Simulation summary

a carbon(0001) [P6₃/mmc] contact to chromium nitride (100) [Fm3̄m] was studied in r²SCAN+rVV10 with HSE06 band edges (remark: this method failed a lab check: a barrier's change between two metals on one substrate), where its n-type SBH equals 0.44 eV and its p-type SBH equals 1.18 eV. Within r²SCAN+rVV10, barium zirconate (100) [Pm3̄m] with a thallium bismuth sulfide (101̄4) [R3̄m] overlayer is found to have a work of separation W_sep of 1.26 J/m², a shortest interfacial contact distance of 2.70 Å and an interface dipole Δ of 0.19 eV. Within r²SCAN+rVV10, 1L platinum ditelluride supported on ruthenium(112̄0) (remark: the sheet didn't stay whole) is found to have a work of adhesion W_adh for rigid separation of 3.206 J/m², a vertical separation d_z at the interface of 1.934 Å, a contact work function of 4.466 eV and a change in E_vac after adding the 2D layer of 0.317 eV. Within HSE06, F-43m InP(110) on F-43m AlSb(110) (remark: this method missed its lab check) is found to have a band offset CBM(film) − CBM(substrate) of -0.94 eV. Within r2SCAN, the strontium monosilicide/silicon(110) interface, with C segregated at the interface is found to have a specific interface energy γ_i of 0.72 J/m². Fm-3m Cu(100) on I41/amd TiO2(112) was studied in r²SCAN+rVV10 (remark: this method failed a lab check: work of separation), where its work of separation W_sep equals 0.83 J/m². Within r²SCAN+rVV10, a film of hafnium(0001) on scandium oxide (110) (remark: this method failed a lab check: a work of adhesion's change between two substrates) is found to have a work of separation W_sep of 1.86 J/m², a work of adhesion W_ad (at most 2γ_metal) of 1.86 J/m² and a wetting angle of 98 degrees. Within r²SCAN+rVV10 with HSE06 band edges, P-3m1 SnS2(0001) on Fm-3m HfO2(111) is found to have a band offset VBM(film) − VBM(substrate) of 0.11 eV and a band offset CBM(film) − CBM(substrate) of -3.04 eV. Within dielectric-dependent PBE0, a-Al₀.₈Ba₀.₂O₁.₄ on top of 4H-SiC (remark: a learned potential made the glass) is found to have a calculated gate dielectric bandgap of 6.930 eV. a film of tantalum(110) on ZrO2-terminated barium zirconate (001) was studied in r²SCAN+rVV10 with HSE06 band edges, where its n-type SBH equals 0.83 eV. Within r²SCAN+rVV10, rubidium chloride (100) [Fm3̄m] with an iridium monosilicide (101) [Pnma] overlayer (remark: this method failed a lab check: work of separation) is found to have a work of separation W_sep of 0.30 J/m². C2/m As2Te3(001) on P42/mbc PdSe(100) was studied in r²SCAN+rVV10 with HSE06 band edges, where its band offset VBM(film) − VBM(substrate) equals 0.41 eV and its band offset CBM(film) − CBM(substrate) equals 0.17 eV. Within r²SCAN+rVV10, 1L tin monosulfide supported on bismuth(011̄2) is found to have a work of adhesion W_adh for rigid separation of 0.413 J/m², a vertical separation d_z at the interface of 3.211 Å, a contact work function of 4.062 eV and a change in E_vac after adding the 2D layer of -0.003 eV. molybdenum disulfide (0001) [R3m] grown on cesium peroxide (010) [Immm] was studied in r²SCAN+rVV10 with HSE06 band edges, where its band offset VBM(film) − VBM(substrate) equals -0.17 eV and its band offset CBM(film) − CBM(substrate) equals -1.99 eV. arsenic trisulfide (010) [P2₁/c] with an YGa₂(101̄1) [P6/mmm] overlayer was studied in r²SCAN+rVV10, where its shortest interfacial contact distance equals 2.36 Å and its interface dipole Δ equals -0.62 eV. Fd-3m Bi2Ru2O7(111) on R-3m Bi2Te2Se(0001) was studied in r²SCAN+rVV10 (remark: this method failed a lab check: work of separation), where its work of separation W_sep equals 0.46 J/m². Within r²SCAN+rVV10, 1L germanium selenide supported on bismuth(0001) is found to have a work of adhesion W_adh for rigid separation of 0.385 J/m², a vertical separation d_z at the interface of 3.171 Å, a contact work function of 4.112 eV and a change in E_vac after adding the 2D layer of 0.240 eV. Within r2SCAN, the NbGa₃/InGaP₂(001) interface is found to have a specific interface energy γ_i of 0.74 J/m². Within r²SCAN+rVV10 with HSE06 band edges, Ir(001) on BaWO4(101) (scheelite structure) is found to have an n-type SBH of 2.88 eV. Within r²SCAN+rVV10, magnesium sulfide (100) [Fm3̄m] with a silver indium sulfide (103) [I4̄2d] overlayer is found to have a work of separation W_sep of 0.49 J/m², a shortest interfacial contact distance of 2.43 Å and an interface dipole Δ of 1.61 eV. Within r²SCAN+rVV10, a film of niobium(110) on corundum-structured alumina(112̄0) is found to have a film–substrate separation of 1.65 Å. Within r²SCAN+rVV10, magnesium metagermanate (110) [C2/c] with an indium germanate (010) [C2/m] overlayer is found to have a work of separation W_sep of 1.15 J/m², a shortest interfacial contact distance of 2.03 Å and an interface dipole Δ of 0.40 eV. P21/c Ag2SiS3(001) on Pnnm CaBr2(010) was studied in r²SCAN+rVV10, where its work of separation W_sep equals 0.20 J/m², its shortest interfacial contact distance equals 2.81 Å and its interface dipole Δ equals 0.00 eV. Within r²SCAN+rVV10 with HSE06 band edges, lanthanum zirconate (110) [Fd3̄m] grown on zinc selenide (110) [F4̄3m] is found to have a band offset VBM(film) − VBM(substrate) of -1.95 eV and a band offset CBM(film) − CBM(substrate) of 1.25 eV.